Crystal & Case & Theory & Remark & V_Si migration barrier along [1-30] [eV] & Si self-interstitial migration energy along [001] [eV] & Si self-interstitial migration energy along [1-30] [eV] \\
\hline
Si self-diffusion along the Σ5 (310)[001] symmetric tilt grain boundary in diamond-cubic Si & charge 0 & DD-PBE0 & not checked against measurements; a lower path may exist & 1.57 & 0.62 & 0.42 \\